Computed values

crystal & symmetry & method & ρ [g/cm³] & formation energy ΔEcp relative to the most competing phases [meV atom⁻¹] & cohesive energy (E_coh) [eV atom⁻¹] & N(EF) [per eV per atom] \\
\hline
Mn11Nb2ZrHf5 & Pm & DFT-r2SCAN & 9.48 & 33 & 4.65 & 0.69 \\